Task: estimate the r2SCAN result for a defect pair of F replacing S and O replacing S in molybdenite (MoS₂) (space group P6₃/mmc, #194).
Answer: lowest energy found at a separation of 4.44 Å relative to the nearest-neighbor pair (charge state +1) 0.38 eV and lowest energy found at a separation of 4.77 Å relative to the nearest-neighbor pair (charge state +1) 0.28 eV